First-principles data

When wurtzite LiCl is calculated with DFT (r2SCAN), the ε∞ (r2SCAN) is 2.39. In the lab, LiCl (Fm-3m) shows an electronic permittivity of 2.68.

We ran DFT (r2SCAN) on the (201) surface of TaReB (Pmma) and found that its work function is 4.75 eV.

When Sr3Sc2Si3O12 (Ia-3d) is calculated with r2SCAN0, the computed VBM–CBM gap is 6.62 eV.

We ran DFT (r2SCAN) on Hf4TaNbAl2 (Amm2) and found that its computed VBM–CBM gap is 0.00 eV.

When YSiS3 (R-3, no. 148) is calculated with hybrid DFT (HSE06), the computed VBM–CBM gap is 2.27 eV.

When Hg2TeF5 (P41212, no. 92) is calculated with DFT (r2SCAN), the ΔR between polarizations at 633 nm is 69 points.

We ran DFT (r2SCAN) on ScCrS3 (P6322, no. 182) and found that its total magnetic moment per atom is 0.00 μB/atom.

We ran r2SCAN+rVV10 on ZrI2 (P63/mmc) and found that its incompressibility is 30 GPa.

We ran r2SCAN+rVV10 on the (100) surface of As2Se3 (C2/m) and found that its surface energy γ is 0.20 J m-2.

When the (120) face of LiY2AlB8 (Amm2, no. 38) is calculated with DFT (r2SCAN), the surface energy γ is 2.00 J m-2.

We ran r2SCAN+rVV10 on the (310) face of Sc3Se4 (Pm-3m, no. 221) and found that its surface energy γ is 0.81 J m-2.

We ran r2SCAN, for the best-conducting or the mean polarisation on PtZnSn (F-43m, no. 216) (remark: above a zero of ε1 at 2.74 eV that is too damped to count) and found that its lowest plasmon energy for the most conductive or the average polarisation is 14.75 eV.